Simulation summary

Q: What does HSE06//r2SCAN+rVV10 give for the reaction HCl(g) → HCl(surface, split or whole) on Si(100)-(2×1), with one H on each dimer atom, after adsorbing 0.8 HCl per nm² (1.18 nm² cell) (remark: r2SCAN+rVV10 missed its lab check on metals; a rebuilt layer, which a real surface needn't reach)?
A: The avg. reaction energy, zero to current coverage is -0.77 eV.

Q: What does RPBE//r2SCAN+rVV10 give for the reaction I(g) → I(surface) on Al(111) surface carrying 1.2 adsorbed iodine atoms per nm², with no termination before adsorption (0.83 nm² supercell) (remark: r2SCAN+rVV10 missed its lab check)?
A: The avg. reaction energy, zero to current coverage is -2.03 eV.

Task: estimate the rev-vdW-DF2//r2SCAN+rVV10 result for the reaction HF(g) → HF(surface, split or whole) on hydroxylated monoclinic HfO2(-111), with 2.3 terminal OH and 2.3 bridging OH per nm², after adsorbing 3.1 HF per nm² (1.31 nm² cell) (remark: not checked against measurements).
Answer: avg. reaction energy, zero to current coverage -1.64 eV and average ΔE of reaction over the coverage range from 1.5 per nm² to the present coverage -1.58 eV